Calculated properties

BaZn2Si2O7 (space group Cmcm) by r2SCAN meta-GGA => theoretical band gap E_g 4.02 eV
Co6GeSi (space group P4/mmm) by r2SCAN meta-GGA => V/N 11.0 Å³ per atom
Mg8Sc15CrO32 (space group R-3m) by PBE0 => V/N 11.8 Å³ per atom
Bi3AuSe2 (space group P-3m1) by r2SCAN+rVV10 => V/N 27.8 Å³ per atom